Simulation summary

Crystal  Space group  Method  Remark  Highest-frequency Γ mode without LO–TO splitting [cm^-1]
ZnGe2O5  No. 2  SevenNet-0 (machine-learned potential)  without LO-TO splitting  795